Simulation summary

KLaO2 [R-3m] was studied in r²SCAN, where its ρ_calc equals 4.69 g cm⁻³, its signed distance to the hull of all other phases (positive above) equals -112 meV per atom and its atomization energy per atom equals 5.48 eV per atom. Measurements on it find a density of 4.68 g/cm³ (α-NaFeO2 type, powder, directly measured, not X-ray density).